{"formula": "amorphous HfO2 with 6.7 F per nm²", "case": "reaction MoOCl4 → MoOCl3* + Cl* (with one of the surface's O pulled off it and onto the Mo in the product's settled form), 1.19 nm² cell", "xc": "optB88-vdW//r2SCAN+rVV10", "remark": "r2SCAN+rVV10 missed its lab check on barriers; a lower path may exist; an unconfirmed saddle; one patch of a glass that a learned potential made; the slab has a lower form", "activation barrier from the adsorbed state [eV]": 0.94, "ETS relative to the separated reactants [eV]": -0.62}
{"formula": "amorphous SiO2 surface with an OH density of 4.1 nm⁻²", "case": "reaction O-H* + Co(iPr-amd)2 → O-Co(iPr-amd)* + HiPr-amd (Co(iPr-amd)2 = bis(N,N'-diisopropylacetamidinato)cobalt) at a full inhibitor layer of (dimethylamino)trimethylsilane (bound by SiMe3(NMe2) + H* → SiC3H9* + C2H7N; 2.8 per nm²), 1.45 nm² supercell, gas pressure 10 Pa", "xc": "transition-state theory on HSE06-D3(BJ)//r2SCAN+rVV10", "remark": "not checked against measurements; a higher saddle may lie on the way; from a constrained structure, not a true saddle; one patch of a glass that a learned potential made; the slab has a lower form; the true top may be higher; with estimated vibrations", "log10 of the net turnover frequency in s⁻¹ at 150 °C, neglecting competing reactions": -29.5, "log10 of the net turnover frequency in s⁻¹ at 250 °C, neglecting competing reactions": -25.2, "log10 of the net turnover frequency in s⁻¹ at 350 °C, neglecting competing reactions": -22.2}
{"formula": "bare Ru(10-10)", "case": "reaction [C6H6N]* + MoCl5 → Cl* + [C6H6N]MoCl4* at a full inhibitor layer of aniline (bound by aniline → C6H6N* + ½ H2; 3.3 per nm²), 0.92 nm² cell, gas at 10 Pa", "xc": "transition-state theory on r2SCAN+rVV10", "remark": "not checked against measurements; each molecule is taken to wait as the bound ion; its electronic state is in doubt; r2SCAN+rVV10's magnetism here may be an artefact; the adsorbed precursor is ionized, so this holds only at about one per cell; with estimated vibrations", "Arrhenius activation energy at 400 °C, relative to the adsorbed state [eV]": 0.67, "log10 A (s⁻¹), reaction from the adsorbed state, 400 °C": 10.9, "log10(k/s⁻¹) from the adsorbed state at 400 °C": 5.9, "base-10 logarithm of the per-site forward rate in s⁻¹ at 400 °C, assuming no reverse reaction": 4.1}
{"formula": "TiN(111), with a full layer of O in the places of the next N, and H on one O in three", "case": "reaction O-H* + Mo(NtBu)2(NMe2)2 → O-Mo(NtBu)2(NMe2)* + HNMe2 (with further changes of bonds; Mo(NtBu)2(NMe2)2 = bis(tert-butylimido)bis(dimethylamido)molybdenum), 1.62 nm² cell, gas at 10 Pa", "xc": "transition-state theory on r2SCAN+rVV10", "remark": "this method missed its lab check on sticking probabilities; a structure isn't fully relaxed; an upper limit; no saddle was found; other bonds change too", "log10 of the net turnover frequency in s⁻¹ at 150 °C, neglecting competing reactions": 4.2, "log10 of the net turnover frequency in s⁻¹ at 250 °C, neglecting competing reactions": 4.1, "log10 of the net turnover frequency in s⁻¹ at 350 °C, neglecting competing reactions": 4.1, "log10 of the net turnover frequency in s⁻¹ at 450 °C, neglecting competing reactions": 4.0}